| Compound | Space group | Functional | Result | experimental value |
|---|---|---|---|---|
| orthorhombic ZrBeB | Pmmm | r²SCAN | theoretical density 5.20 g/cc; energy relative to competing phases 72 meV/atom; cohesive energy 5.80 eV/atom; DOS at the Fermi level 0.43 per eV per atom | - |
| tetragonal NbBO4 | I41/a | r²SCAN | theoretical density 5.68 g/cc; cohesive energy 6.60 eV/atom | NbBO4 (zircon type, I41/amd): density 5.27 g/cm³ (X-ray density) |
| cubic PaOs3 | Pm-3m | PBEsol | theoretical density 20.36 g/cc; DOS at the Fermi level 1.02 per eV per atom | - |
| O3-NaRhO2 | R-3m | r²SCAN | theoretical density 6.10 g/cc; energy relative to competing phases -79 meV/atom; cohesive energy 4.40 eV/atom | - |
| tetragonal LaBiO2Cl2 | P4mm | PBEsol | theoretical density 6.71 g/cc | - |
| tetragonal BePdS2 | P-4m2 | r²SCAN | theoretical density 4.49 g/cc; energy relative to competing phases 11 meV/atom; cohesive energy 4.29 eV/atom | - |
| tetragonal NaYNi2O4 | P4/mmm | r²SCAN | theoretical density 5.51 g/cc; cohesive energy 5.22 eV/atom; DOS at the Fermi level 0.195 per eV per atom | - |
| zircon-type YVO4 | - | r²SCAN | theoretical density 4.24 g/cc; energy relative to competing phases -200 meV/atom; cohesive energy 6.65 eV/atom | density 4.22 g/cm³ (298 K) |